Simulation summary

When Sn<sub>3</sub>SbTe<sub>4</sub> [I4/mmm] is calculated with r2SCAN+rVV10, the bulk elastic modulus is 48 GPa.
We ran DFT (r2SCAN) on Zr<sub>5</sub>ZnSn<sub>3</sub> [P6<sub>3</sub>/mcm] and found that its bulk elastic modulus is 115 GPa.
When Ba<sub>2</sub>Ag<sub>3</sub>In<sub>2</sub> [Cmcm] is calculated with DFT (r2SCAN), the bulk elastic modulus is 40 GPa.
When Ba2SrGe12O27 [C2] is calculated with DFT (r2SCAN), the bulk elastic modulus is 99 GPa.
When LaY<sub>2</sub>Co<sub>2</sub> [C2/c] is calculated with DFT (r2SCAN), the bulk elastic modulus is 41 GPa.
We ran DFT (r2SCAN) on PdAg3Au4 [I4/mmm] and found that its bulk elastic modulus is 136 GPa.
Measurements on AlH3 (R-3c) find a bulk modulus of 40 GPa. We ran DFT (r2SCAN) on AlH3 [Fd-3m] and found that its bulk elastic modulus is 38 GPa.
We ran DFT (r2SCAN) on AgCuF<sub>4</sub> [C2/c] and found that its bulk elastic modulus is 61 GPa.